We ran SCAN+rVV10 on YNi2Zn4 in I4/mmm and found that its ΔHf is -0.32 eV/atom.
When Au3AsTe4 in I-42m is calculated with DFT-PBEsol, the ΔHf is 0.07 eV/atom.